According to DFT-r2SCAN, YNiP (space group P6̄m2, hexagonal) has an average Bader volume of Y of 14.5 Å^3, an average Bader volume of Ni of 15.6 Å^3 and an average Bader volume of P of 20.7 Å^3.
According to DFT-r2SCAN, Pd₅Sn₂ (space group Cccm, orthorhombic) has an average Bader volume of Pd of 16.9 Å^3 and an average Bader volume of Sn of 16.5 Å^3.
According to DFT-r2SCAN, Y₃Rh₂PtSn₃ (space group P6̄2m, hexagonal) has an average Bader volume of Y of 15.3 Å^3, an average Bader volume of Rh of 25.7 Å^3, an average Bader volume of Pt of 24.2 Å^3 and an average Bader volume of Sn of 23.2 Å^3.
According to DFT-r2SCAN, VAlB₄ (space group P6/mmm, hexagonal) has an average Bader volume of V of 8.5 Å^3, an average Bader volume of Al of 4.0 Å^3 and an average Bader volume of B of 9.1 Å^3.
At the r²SCAN+rVV10 level, In2SnBi (space group Pmmn) shows an average Bader volume of In of 25.1 Å^3, an average Bader volume of Sn of 29.2 Å^3 and an average Bader volume of Bi of 32.2 Å^3.
At the r²SCAN+rVV10 level, Ba₂SiAs₃ (space group Cmce, orthorhombic) shows an average Bader volume of Ba of 28.1 Å^3, an average Bader volume of Si of 15.2 Å^3 and an average Bader volume of As of 35.3 Å^3.
According to r²SCAN+U, NaCrTi2O6 (space group C2/c) has an average Bader volume of Na of 8.9 Å^3, an average Bader volume of Cr of 7.9 Å^3, an average Bader volume of Ti of 7.7 Å^3 and an average Bader volume of O of 15.2 Å^3.
According to r²SCAN+rVV10, La₄GeTeSe₂ (space group P2/m, monoclinic) has an average Bader volume of La of 24.0 Å^3, an average Bader volume of Ge of 37.0 Å^3, an average Bader volume of Te of 40.6 Å^3 and an average Bader volume of Se of 34.4 Å^3.
At the DFT-r2SCAN level, MgRuSn₄ (space group I4/mcm, tetragonal) shows an average Bader volume of Mg of 6.2 Å^3, an average Bader volume of Ru of 21.8 Å^3 and an average Bader volume of Sn of 25.4 Å^3.
According to DFT-r2SCAN, CaCeO₂Te (space group I4mm, tetragonal) has an average Bader volume of Ca of 12.9 Å^3, an average Bader volume of Ce of 17.8 Å^3, an average Bader volume of O of 13.4 Å^3 and an average Bader volume of Te of 42.3 Å^3.
At the r²SCAN+rVV10 level, SO₂F₂ (space group P4₁2₁2, tetragonal) shows an average Bader volume of S of 3.7 Å^3, an average Bader volume of O of 18.0 Å^3 and an average Bader volume of F of 15.1 Å^3.
According to DFT-r2SCAN, W₂Ni₅Ir₂ (space group P1̄, triclinic) has an average Bader volume of W of 13.3 Å^3, an average Bader volume of Ni of 10.7 Å^3 and an average Bader volume of Ir of 16.2 Å^3.
According to DFT-r2SCAN, La₂ScAu₃Ge₄ (space group P4̄m2, tetragonal) has an average Bader volume of La of 23.0 Å^3, an average Bader volume of Sc of 12.1 Å^3, an average Bader volume of Au of 25.0 Å^3 and an average Bader volume of Ge of 20.7 Å^3.
At the DFT-r2SCAN level, Ca₃Cu₂Zn₂Si₄ (space group Immm, orthorhombic) shows an average Bader volume of Ca of 13.7 Å^3, an average Bader volume of Cu of 19.9 Å^3, an average Bader volume of Zn of 15.7 Å^3 and an average Bader volume of Si of 23.6 Å^3.
At the DFT-r2SCAN level, Ti₆CON (space group P4₂nm, tetragonal) shows an average Bader volume of Ti of 12.7 Å^3, an average Bader volume of C of 14.6 Å^3, an average Bader volume of O of 10.0 Å^3 and an average Bader volume of N of 11.9 Å^3.
At the DFT-r2SCAN level, Y₃Mg₃IrCuZn (space group P6̄, hexagonal) shows an average Bader volume of Y of 17.6 Å^3, an average Bader volume of Mg of 8.7 Å^3, an average Bader volume of Ir of 40.4 Å^3, an average Bader volume of Cu of 39.0 Å^3 and an average Bader volume of Zn of 36.2 Å^3.